{"compound": "initially bare cubic TaN(100), then modified (added O: 1.3 per nm²)", "system": "recoil ejection of O from the surface, single trajectory, topmost O bonded to 1 surface Ta atom and given 9.124 eV of kinetic energy along the outward normal, 0.77 nm² supercell, T = 0 K", "method": "r2SCAN molecular dynamics", "normal kinetic energy of the O atom at 5.49 fs [eV]": 6.01, "normal kinetic energy of the O atom at 12.89 fs [eV]": 2.88, "normal kinetic energy of the O atom at 23.46 fs [eV]": 1.51, "normal kinetic energy of the O atom at 35.08 fs [eV]": 0.97, "normal kinetic energy of the O atom at 51.68 fs [eV]": 0.64}
{"compound": "Ru(0001), with a quarter layer of O in hcp hollows (2×2)", "system": "recoil ejection of O from the surface, kick 25° from the outward normal at a random open azimuth to the O atom, which has 3 O-Ru bonds to the surface and is outermost, 1.01 nm² cell at 0 K, one trajectory after a recoil of 7.612 eV", "method": "r2SCAN molecular dynamics", "normal kinetic energy of the O atom at 6.8 fs [eV]": 4.74, "normal kinetic energy of the O atom at 13.69 fs [eV]": 2.71, "normal kinetic energy of the O atom at 25.16 fs [eV]": 1.29, "normal kinetic energy of the O atom at 38.81 fs [eV]": 0.69, "normal kinetic energy of the O atom at 59.79 fs [eV]": 0.41}
{"compound": "(10-10) surface of β-phase Si3N4, originally clean, then O-substituted (2 N replaced by 3 O, 0.8 per nm²)", "system": "recoil ejection of O from the surface, 1.32 nm² slab at 0 K, outermost O with 2 bonds to substrate Si, launched at 9.445 eV along the outward normal, single run", "method": "r2SCAN molecular dynamics", "normal kinetic energy of the O atom at 5.27 fs [eV]": 7.07, "normal kinetic energy of the O atom at 11.93 fs [eV]": 3.60, "normal kinetic energy of the O atom at 21.81 fs [eV]": 1.51, "normal kinetic energy of the O atom at 33.72 fs [eV]": 0.81, "normal kinetic energy of the O atom at 53.19 fs [eV]": 0.46, "normal kinetic energy of the O atom at 75.65 fs [eV]": 0.32}
{"compound": "O-modified TiN(100) (16.8 O nm⁻² added to the bare surface)", "system": "recoil ejection of O from the surface, O atom 3.24 Å below the topmost atom, with 2 O-Ti bonds to the surface, 10.56 eV recoil along the outward surface normal, 0.71 nm² cell, 0 K, single trajectory", "method": "r2SCAN molecular dynamics", "normal kinetic energy of the O atom at 59.4 fs [eV]": 1.04, "normal kinetic energy of the O atom at 74.39 fs [eV]": 0.99, "normal kinetic energy of the O atom at 89.49 fs [eV]": 0.98}
{"compound": "clean Cu(111) surface after addition of 9.1 O/nm²", "system": "recoil ejection of O from the surface, 0.66 nm² slab at 0 K, outermost O with 3 bonds to substrate Cu, launched at 6.88 eV along the outward normal, single run", "method": "r2SCAN molecular dynamics", "normal kinetic energy of the O atom at 6.1 fs [eV]": 5.49, "normal kinetic energy of the O atom at 13.59 fs [eV]": 2.88, "normal kinetic energy of the O atom at 24.32 fs [eV]": 1.47, "normal kinetic energy of the O atom at 35.96 fs [eV]": 0.95, "normal kinetic energy of the O atom at 53.2 fs [eV]": 0.62}
{"compound": "initially bare Ge(100), with buckled dimers (p(2×2)), then modified (added O: 1.6 per nm²)", "system": "recoil ejection of O from the surface, kick along the outward normal to the O atom, which has 2 O-Ge bonds to the surface and lies 0.10 Å below the highest atom, 1.28 nm² cell at 0 K, one trajectory after a recoil of 7.325 eV", "method": "r2SCAN molecular dynamics", "normal kinetic energy of the O atom at 5.93 fs [eV]": 5.81, "normal kinetic energy of the O atom at 13.09 fs [eV]": 3.26, "normal kinetic energy of the O atom at 22.77 fs [eV]": 1.78, "normal kinetic energy of the O atom at 34.34 fs [eV]": 1.29, "normal kinetic energy of the O atom at 47.28 fs [eV]": 0.99, "normal kinetic energy of the O atom at 63.71 fs [eV]": 0.81}